transition-state theory on r2SCAN+rVV10 (no better than guessing on published processes) gives the initial uptake of (cyclopentadienyl)tris(dimethylamido)hafnium with no inhibitor on bare NiSi(010), in the setting Pnma, whose b is the shortest axis versus amorphous SiO2 with 4.1 OH per nm² (under 10 Pa of precursor) (remark: this method missed its lab check on sticking probabilities; first steps on ideal surfaces, not a film's selectivity; one patch of a glass that a learned potential made; the slab has a lower form; this approach missed its lab check on selectivity; uptake on NiSi(010) may be too high) a log10 of the uptake rate on NiSi(010) over that on SiO2 (150 °C) of 0.0 and a log10 of the uptake rate on NiSi(010) over that on SiO2 (250 °C) of -0.4.